DFT results

Task: estimate the PBE+U result for CaNi2Nb2O7 in I4/mmm.
Answer: a 3.981 Å and lattice parameter c 19.07 Å

Q: What does DFT (PBE) give for Pb<sub>2</sub>AuTaO<sub>6</sub> in Fm-3m?
A: The density is 10.33 g/cm^3, the mean nearest-neighbour distance is 2.193 Å, the a is 8.297 Å and the avg. NN distance at the Au site (6 neighbors) is 2.163 Å.

Q: What does HSE06@PBE give for Pb<sub>2</sub>HfZrO<sub>6</sub> in P4/mmm?
A: The calculated band gap is 3.51 eV.

Task: estimate the DFT (PBEsol) result for V<sub>2</sub>MoRu in Fm-3m (at p = 6 GPa) (remark: doubtful).
Answer: mean Fermi velocity ⟨v<sub>F</sub>⟩ 3.224 10⁵ m/s

Task: estimate the rigid-ion Morse (force field) result for cubic barium metatitanate ((001)-plane biaxial strain: -1.6%).
Answer: energy difference ΔE with respect to the unstrained lattice 4.500 meV/atom and mean in-plane stress σ<sub>∥</sub> (positive = tensile) -3.600 GPa

Q: What does HSE06 hybrid DFT give for cubic sodium monosulfide?
A: The calculated minimum direct band gap is 3.368 eV.

Task: estimate the rSCAN result for PtNi<sub>3</sub>Ti<sub>2</sub>Si<sub>2</sub> in Pm (uniaxial strain ε = +1.2% along [001]).
Answer: density of electronic states g(E) within roughly 0.2 eV on either side of the Fermi level 0.435 states/eV per atom

Task: estimate the r2SCAN meta-GGA result for BaCu2S2 in I4/mmm.
Answer: incompressibility 72 GPa

Task: estimate the r²SCAN+D3(BJ) result for Bi<sub>5</sub>SbSe<sub>2</sub>Te<sub>7</sub> in P3m1 ((0001)-plane biaxial strain: +1%).
Answer: energy difference ΔE with respect to the unstrained lattice 1.485 meV/atom and mean in-plane stress σ<sub>∥</sub> (positive = tensile) 0.711 GPa

Task: estimate the DFT (PBE) result for ErNdFe17 in R3m.
Answer: a 8.477 Å and lattice parameter c 12.45 Å

Task: estimate the MS2 result for cubic gallium monophosphide.
Answer: E<sub>f</sub> -0.41 eV/atom
Measurements on it find a formation enthalpy of -101 kJ/mol.

Task: estimate the DFT (PBE) result for Cu3Au-type PdAu<sub>3</sub>.
Answer: elastic constant C<sub>44</sub> 40.38 GPa, Poisson's ratio (Hill) 0.427, isotropic aggregate V<sub>P</sub> 3.209 km s⁻¹, polycrystalline shear wave velocity 1.146 km s⁻¹ and Debye temperature from elastic wave velocities 150.0 K